Computed values

amorphous In-Ga oxide (In:Ga = 1:1), O atom (bonded to 1 In and 2 Ga; 3.28 Å from the defect) at an O vacancy holding one H (charge -1; as H on metal; the missing O was bonded to 1 In and 2 Ga; nearest metals In at 1.5 Å, Ga at 1.7 Å, Ga at 2.7 Å, Ga at 3.5 Å and In at 3.7 Å); DFT (r2SCAN) (remark: such values missed their lab check; a learned potential made the glass; metals trap two of the electrons, and in HSE06 such forms are almost never as stable as charge +1); ¹⁷O quadrupole coupling constant (C_Q) 5.15 MHz; η$_Q$ 0.73
InGaZnO$_4$ quenched into the amorphous state at 3 K ps⁻¹, O atom (bonded to 2 In and 1 Zn; 2.97 Å from the defect) at an O vacancy (charge 0; the missing O was bonded to 2 Ga and 1 Zn; nearest metals Ga at 1.4 Å, Zn at 1.4 Å, Ga at 2.1 Å, Zn at 3.5 Å and Zn at 3.6 Å); HSE06 on r²SCAN geometries (remark: such values missed their lab check; a learned potential made the glass); ¹⁷O quadrupole coupling constant (C_Q) 6.27 MHz